Crystal & System & Functional & Remark & E$_{TS}$(covered) − E$_{TS}$(clean), both relative to the gas phase [eV] \\
\hline
the reaction MoHCp(CO)3* → MoH(cyclo[CCHCHCHCH])(CO)3* + H* on Mo(110) precovered with 1.7 (Cp) per nm² & 1.75 nm² cell & optB88-vdW//rev-vdW-DF2 & the same calculation in rev-vdW-DF2 missed its lab check on clean surfaces' barriers; the barrier may be too high, as the path starts above the reactants' lowest state; the clean surface's value is doubtful; it binds differently on the clean surface & -0.19 \\